Calculated properties

r2SCAN meta-GGA gives substitutional N on an O site near the amorphous HfO$_{2}$/amorphous SiO$_{2}$ interface (within a-HfO$_{2}$, 1.3 Å beyond interface 1, first shell of 3 Hf) (remark: one site in one model; a metastable level in HSE06; includes a wider rearrangement of the stack; not converged with the cell's size; the same calculation in HSE06 missed its lab check) a trap energy E$_{T}$ − E$_{V}$ for the +2/+1 transition, with respect to the a-HfO$_{2}$ valence band of 1.72 eV and a trap energy E$_{T}$ − E$_{V}$ for the +1/0 transition, with respect to the a-HfO$_{2}$ valence band of 1.13 eV. HISS gives near-interfacial V_O in an amorphous HfO$_{2}$/Al$_{2}$O$_{3}$ bilayer, both layers amorphous (0.9 Å from interface 1 in a-Al$_{2}$O$_{3}$, coordinated by 2 Al and 1 Hf) (remark: one site in one model; a lower structure may be missing; the same calculation in HSE06 missed its lab check) a trap energy E$_{T}$ − E$_{V}$ for the +2/0 transition, with respect to the a-HfO$_{2}$ valence band of 4.32 eV.